Task: estimate the scalar-relativistic r2SCAN result for the H–Ge pair (neutral atoms, isolated) (different orbitals for different spins, lowest state found).
Answer: ⟨S^2⟩ at 0.05 Å separation 3.75, ⟨S^2⟩ at 0.07 Å separation 3.75, ⟨S^2⟩ at 0.1 Å separation 3.75, ⟨S^2⟩ at 0.125 Å separation 3.75, ⟨S^2⟩ at 0.15 Å separation 3.75 and ⟨S^2⟩ at 0.2 Å separation 3.75

Task: estimate the scalar-relativistic r2SCAN result for the Si–Ba pair (neutral atoms, isolated) (different orbitals for different spins, lowest state found).
Answer: ⟨S^2⟩ at 0.6 Å separation 2.01, ⟨S^2⟩ at 0.7 Å separation 6.01, ⟨S^2⟩ at 0.8 Å separation 6.02, ⟨S^2⟩ at 0.9 Å separation 6.02, ⟨S^2⟩ at 1 Å separation 6.03 and ⟨S^2⟩ at 1.1 Å separation 0.00

Q: What does scalar-relativistic r2SCAN give for an isolated pair of neutral Sc and Hf atoms (lowest electronic state found, spin-unrestricted)?
A: The ⟨S^2⟩ at 2.2 Å separation is 0.78.

Task: estimate the scalar-relativistic r2SCAN result for an isolated pair of neutral S and Te atoms (lowest electronic state found, spin-unrestricted).
Answer: ⟨S^2⟩ at 0.25 Å separation 0.00, ⟨S^2⟩ at 0.3 Å separation 2.00, ⟨S^2⟩ at 0.35 Å separation 0.63, ⟨S^2⟩ at 0.45 Å separation 2.00, ⟨S^2⟩ at 0.5 Å separation 6.01 and ⟨S^2⟩ at 0.6 Å separation 2.01

Q: What does scalar-relativistic r2SCAN give for the K–Kr pair (neutral atoms, isolated) (different orbitals for different spins, lowest state found)?
A: The ⟨S^2⟩ at 0.6 Å separation is 0.75, the ⟨S^2⟩ at 0.7 Å separation is 0.75, the ⟨S^2⟩ at 0.8 Å separation is 0.75, the ⟨S^2⟩ at 0.9 Å separation is 0.75, the ⟨S^2⟩ at 1 Å separation is 3.75 and the ⟨S^2⟩ at 1.1 Å separation is 3.75.

Q: What does scalar-relativistic r2SCAN give for an isolated pair of neutral B and Lu atoms (lowest electronic state found, spin-unrestricted)?
A: The ⟨S^2⟩ at 1 Å separation is 0.00, the ⟨S^2⟩ at 1.1 Å separation is 0.00, the ⟨S^2⟩ at 1.2 Å separation is 0.00, the ⟨S^2⟩ at 1.3 Å separation is 0.00, the ⟨S^2⟩ at 1.4 Å separation is 0.00 and the ⟨S^2⟩ at 1.5 Å separation is 0.00.

Task: estimate the scalar-relativistic r2SCAN result for the N–Ni pair (neutral atoms, isolated) (different orbitals for different spins, lowest state found).
Answer: ⟨S^2⟩ at 0.9 Å separation 3.75, ⟨S^2⟩ at 1 Å separation 3.75, ⟨S^2⟩ at 1.1 Å separation 3.75, ⟨S^2⟩ at 1.2 Å separation 3.75, ⟨S^2⟩ at 1.3 Å separation 3.76 and ⟨S^2⟩ at 1.4 Å separation 3.76

Q: What does scalar-relativistic r2SCAN give for an isolated pair of neutral Mg and Sc atoms (lowest electronic state found, spin-unrestricted)?
A: The ⟨S^2⟩ at 0.15 Å separation is 3.75, the ⟨S^2⟩ at 0.2 Å separation is 0.75, the ⟨S^2⟩ at 0.25 Å separation is 0.75, the ⟨S^2⟩ at 0.3 Å separation is 0.75, the ⟨S^2⟩ at 0.35 Å separation is 0.75 and the ⟨S^2⟩ at 0.4 Å separation is 0.76.

Task: estimate the scalar-relativistic r2SCAN result for an isolated pair of neutral Mo and Os atoms (lowest electronic state found, spin-unrestricted).
Answer: ⟨S^2⟩ at 1.4 Å separation 2.01, ⟨S^2⟩ at 1.5 Å separation 2.01, ⟨S^2⟩ at 1.6 Å separation 2.01, ⟨S^2⟩ at 1.8 Å separation 2.09 and ⟨S^2⟩ at 2 Å separation 2.77

Task: estimate the scalar-relativistic r2SCAN result for an isolated pair of neutral C and Re atoms (lowest electronic state found, spin-unrestricted).
Answer: ⟨S^2⟩ at 0.5 Å separation 0.75, ⟨S^2⟩ at 0.6 Å separation 0.75, ⟨S^2⟩ at 0.7 Å separation 0.75, ⟨S^2⟩ at 0.8 Å separation 3.75, ⟨S^2⟩ at 0.9 Å separation 1.08 and ⟨S^2⟩ at 1 Å separation 3.76

Task: estimate the scalar-relativistic r2SCAN result for the Sc–Ti pair (neutral atoms, isolated) (different orbitals for different spins, lowest state found).
Answer: ⟨S^2⟩ at 0.5 Å separation 0.75, ⟨S^2⟩ at 0.6 Å separation 0.75, ⟨S^2⟩ at 0.7 Å separation 0.75, ⟨S^2⟩ at 0.8 Å separation 0.75, ⟨S^2⟩ at 0.9 Å separation 0.75 and ⟨S^2⟩ at 1 Å separation 3.76

Q: What does scalar-relativistic r2SCAN give for the Be–Y pair (neutral atoms, isolated) (different orbitals for different spins, lowest state found)?
A: The ⟨S^2⟩ at 0.1 Å separation is 8.75, the ⟨S^2⟩ at 0.125 Å separation is 8.75, the ⟨S^2⟩ at 0.15 Å separation is 8.75, the ⟨S^2⟩ at 0.2 Å separation is 8.75, the ⟨S^2⟩ at 0.25 Å separation is 8.75 and the ⟨S^2⟩ at 0.3 Å separation is 0.76.

Q: What does scalar-relativistic r2SCAN give for the Cl–Mn pair (neutral atoms, isolated) (different orbitals for different spins, lowest state found)?
A: The ⟨S^2⟩ at 1.1 Å separation is 6.00, the ⟨S^2⟩ at 1.2 Å separation is 6.02, the ⟨S^2⟩ at 1.3 Å separation is 6.02, the ⟨S^2⟩ at 1.4 Å separation is 6.02, the ⟨S^2⟩ at 1.5 Å separation is 6.02 and the ⟨S^2⟩ at 1.6 Å separation is 6.05.

Q: What does scalar-relativistic r2SCAN give for the Mo–Hf pair (neutral atoms, isolated) (different orbitals for different spins, lowest state found)?
A: The ⟨S^2⟩ at 0.8 Å separation is 0.00, the ⟨S^2⟩ at 0.9 Å separation is 0.00, the ⟨S^2⟩ at 1 Å separation is 0.00, the ⟨S^2⟩ at 1.1 Å separation is 0.00, the ⟨S^2⟩ at 1.2 Å separation is 0.00 and the ⟨S^2⟩ at 1.3 Å separation is 0.00.

Q: What does scalar-relativistic r2SCAN give for the K–Br pair (neutral atoms, isolated) (different orbitals for different spins, lowest state found)?
A: The ⟨S^2⟩ at 0.2 Å separation is 0.00, the ⟨S^2⟩ at 0.25 Å separation is 0.00, the ⟨S^2⟩ at 0.3 Å separation is 0.00, the ⟨S^2⟩ at 0.35 Å separation is 0.00, the ⟨S^2⟩ at 0.4 Å separation is 0.00 and the ⟨S^2⟩ at 0.45 Å separation is 2.01.

Q: What does scalar-relativistic r2SCAN give for an isolated Ar⁰–Ar⁰ atom pair (different orbitals for different spins, lowest state found)?
A: The ⟨S^2⟩ at 1 Å separation is 2.00, the ⟨S^2⟩ at 1.1 Å separation is 0.35, the ⟨S^2⟩ at 1.2 Å separation is 0.00, the ⟨S^2⟩ at 1.3 Å separation is 2.00, the ⟨S^2⟩ at 1.4 Å separation is 2.00 and the ⟨S^2⟩ at 1.5 Å separation is 0.00.